Computed values

Crystal  Space group  Functional  Result
tetragonal TlAlTe₂  No. 140  LDA  C33 78.46 GPa; C44 20.77 GPa; Poisson's ratio (Hill) 0.263; polycrystalline longitudinal sound velocity 2.874 km s⁻¹; polycrystalline transverse sound velocity 1.629 km s⁻¹; Debye temperature from elastic constants 175.0 K
rhombohedral ordered MgS₀.₅Se₀.₅  No. 160  PBEsol  C33 86.96 GPa; C44 14.02 GPa; Poisson's ratio (Hill) 0.358; polycrystalline longitudinal sound velocity 5.235 km s⁻¹; polycrystalline transverse sound velocity 2.465 km s⁻¹; Debye temperature from elastic constants 285.2 K
tetragonal Cd₃SSe₂  No. 119  PBEsol  C33 67.08 GPa; C44 23.08 GPa; Poisson's ratio (Hill) 0.368; polycrystalline longitudinal sound velocity 3.772 km s⁻¹; polycrystalline transverse sound velocity 1.721 km s⁻¹; Debye temperature from elastic constants 192.4 K
1T-HfS2  P-3m1  optB88-vdW  C33 41.42 GPa; C44 10.55 GPa